gaseous SiCl(NCO), name: chloro(isocyanato)silicon by G0W0@ωB97X-D3(BJ)//ωB97X-D3(BJ) (remark: not checked against measurements) → binding energy of occupied level 9 (counted from the highest, with levels of like energy grouped) 20.1 eV, binding energy of occupied level 10 (counted from the highest, with levels of like energy grouped) 25.4 eV, binding energy of occupied level 11 (counted from the highest, with levels of like energy grouped) 29.4 eV, binding energy of occupied level 12 (counted from the highest, with levels of like energy grouped) 34.6 eV
gaseous GeF4(PH3), name: tetrafluoro(phosphine)germanium by G0W0@ωB97X-D3(BJ)//ωB97X-D3(BJ) (remark: not checked against measurements) → binding energy of occupied level 9 (counted from the highest, with levels of like energy grouped) 20.1 eV, binding energy of occupied level 10 (counted from the highest, with levels of like energy grouped) 22.8 eV, binding energy of occupied level 11 (counted from the highest, with levels of like energy grouped) 36.4 eV, binding energy of occupied level 12 (counted from the highest, with levels of like energy grouped) 37.3 eV